Simulation summary

gas-phase reaction Ru(EtCp)(dmpd) + Si(NH2)4 → Ru(EtCp)(NH2) + Si(NH2)3(CH(C(CH2)(CH3))2), second reactant: a molecular model of an amino group; surface modeled: silicon nitride; dmpd: 2,4-dimethylpentadienyl by ωB97X-D3(BJ) (remark: another of the model's groups binds in the highest saddle, which may lie too low) → transition-state entropy at 298 K and 1 bar (relative to the separated reactants, singlet path, step 2 of 2) -199.0 J/(mol K), zero-point contribution to the transition-state enthalpy (relative to the separated reactants, singlet path, step 2 of 2) 8.0 kJ/mol
rutile TiO2 with 2 Sc for Ti and 1 Mo for Ti in 16 formula units, lowest arrangement found, stress-free, space group Fmm2, the ideal rutile cell's axes a ≤ b by r2SCAN+rVV10 (remark: not checked against measurements; the rutile cell can't hold a distortion that may lower it; functionals give different space groups; the cell is polar, so this may be a frozen ferroelectric's response; undoped rutile TiO2 comes out much too soft; includes local shifts around the defects) → ionic polarization from formal charges 1.7 μC/cm²
anatase (TiO₂), Co substituting for Ti (CoTi), charge +1, spin 1, about Cs symmetry, nucleus: Co with 6 O at 1.77 to 1.94 Å, part of the defect and with the most spin by PBEsol on HSE06 geometries (remark: not checked against measurements; a lower, rearranged state exists; another electronic state than HSE06's) → quadrupole coupling eQVzz/h of ⁵⁹Co -41.0 MHz
aq. reaction producing H₂SO₄ + GeH(OH)(GeH₃)(OGeH₃) from S(O)₂(OH)(OOH) + GeH(OH)(GeH₃)₂, undissociated solutes at 1 mol L⁻¹ in pure water, no explicit solvent molecules by DLPNO-CCSD(T)/CBS//B3LYP-D4 plus ωB97M-V/SMD solvation (remark: checked against only a few measurements) → Gibbs energy of reaction at 25 °C -393.5 kJ/mol
gas-phase reaction Hf(CH₃O)₃F + HF → Hf(CH₃O)₂F₂ + CH₃OH by PW6B95-D3(BJ)//ωB97X-D3(BJ) (remark: the same calculation in ωB97M-V missed its lab check on transition metals' reaction enthalpies) → reaction enthalpy at 298 K -42.3 kJ/mol
the reaction CHC* → CH* + C* on Al/Co-terminated CoAl(110) by harmonic transition-state theory on rev-vdW-DF2 (remark: this method missed its lab check on barriers) → log10 of the backward rate constant in s⁻¹ (300 °C, per site at unit coverages) -1.3
the reaction Ni(iPr-amd)2* → Ni(iPr-amd)* + iPr-amd* on Ni/Si-terminated NiSi(111) precovered with 3.9 Cl per nm², 1.54 nm² cell, iPr-amd: N,N'-diisopropylacetamidinate by optB88-vdW//rev-vdW-DF2 (remark: the same calculation in rev-vdW-DF2 missed its lab check on clean surfaces' barriers; the saddle has no imaginary mode on a rigid slab; the layer rearranges into a higher form than its reference, and a lower one may exist; the search may have missed a lower arrangement of the layer) → energy of the transition state relative to the gas-phase reactant -2.20 eV
MgO (Fm-3m), Na substituting for Mg (NaMg), total magnetic moment 1 μB for q = 0 and 0 μB for q = -1 by DD-r2SCAN (remark: such values missed their lab check) → effective phonon energy (charge 0, along the 0/-1 configuration coordinate) 57 meV, relaxation energy (charge -1, from the geometry of charge 0) 1.49 eV, Huang Rhys factor (charge -1, from the geometry of charge 0) 22, effective phonon energy (charge -1, along the 0/-1 configuration coordinate) 64 meV, emission width at 0 K (electron capture at charge 0) 0.76 eV